{"compound": "cubic NaBH4", "space_group": "F-43m", "method": "HSE06 hybrid DFT", "computed energy gap [eV]": 7.93}
{"compound": "tetragonal NaLiSe", "space_group": "P4/nmm", "method": "DFT (PBEsol)", "computed energy gap [eV]": 2.40}